Simulation summary

Within hybrid DFT (HSE06), Pt3Ru6NbTa2 [C2/m] (at 4 GPa) is found to have a theoretical band gap E_g of 0.0 eV.
Within DFT (r2SCAN), PtSn2S4Se2 [C2/m] is found to have a theoretical band gap E_g of 0.8 eV.